DFT results

triclinic C₁₃H₁₆Ru in P1̄, under 4 GPa by HSE06+D3(BJ) → calculated band gap 4.23 eV
Ru8Ga in I4/mmm by r²SCAN → calculated band gap 0.00 eV
rhombohedral GeSb₂Te₄ (GST124) in R3m, uniaxial strain ∥ [112̄0]: +2.4% by HSE → calculated band gap 0.32 eV
tetragonal Ba₄Ir₄Ga₂SiGe in I4mm by MS-B86bl → calculated band gap 0.00 eV
orthorhombic MnFe₈Pt₃ in Pmmm by HSE (remark: not the ground state; doubtful: it relaxed to a cell whose proportions differ from the given one's by over 8%) → calculated band gap 0.00 eV
Ti6NbAl5 in P2/m by HSE → calculated band gap 0.00 eV
trigonal ZrSnSe₂Te₂ in P3̄m1, under biaxial strain of -1.5% in the (0001) plane by v2-sregTM → calculated band gap 0.00 eV
GeAsSe in Pnna, +2.25% biaxial strain in the (001) plane, other dimensions held by r²SCAN+D3(BJ) → calculated band gap 1.64 eV
zinc-blende CdS in F-43m, +0.75% shear strain between [110] and [001] by GGA-PBEsol → calculated band gap 1.00 eV; vs measured: unstrained CdS (sphalerite, F-43m): band gap 2.42 eV (298 K)
β-NaFeO2-type zinc germanium nitride by GGA-PBEsol → calculated band gap 1.78 eV; vs measured: band gap 3.3 eV (orthorhombic)
triclinic NbCrPt₁₄ in P1̄ by r²SCAN → calculated band gap 0.00 eV
FePd2Zn in I4/mmm, spins up-down-up-down by HSE → calculated band gap 0.00 eV
tetragonal Cd₂HgSe₃ in I4/mmm by GGA-PBEsol → calculated band gap 0.00 eV
rhombohedral Mn₂Cr₃AlS₈ in R3̄m by HSE → calculated band gap 1.90 eV
monoclinic TaNb₃As₂P₂ in C2, under biaxial strain of +1.5% in the (001) plane by GGA-PBEsol → calculated band gap 0.00 eV
Sr4Ni3As in Pmm2 by r²SCAN → calculated band gap 0.00 eV
PuNTe in P4/nmm, +3% biaxial strain in the (001) plane, other dimensions held by HSE12 → calculated band gap 0.00 eV
hexagonal HfZrSbP in P6̄m2 by HISS → calculated band gap 0.00 eV
monoclinic PdZn₂ in C2/m by r²SCAN → calculated band gap 0.00 eV
Mg4ZnTe5 in R-3m by r²SCAN+D4 → calculated band gap 0.17 eV
Fe6InSb in P4/mmm, +2.4% biaxial strain in the (001) plane by r²SCAN → calculated band gap 0.00 eV
tetragonal Ba₇As₃N₂ in I4/mmm by GGA-PBEsol → calculated band gap 0.00 eV
orthorhombic HfNiSi₃ in Cmmm by BEEF-vdW → calculated band gap 0.00 eV
rhombohedral NaLi₅O₆ in R32 by r²SCAN+D3(BJ) → calculated band gap 2.29 eV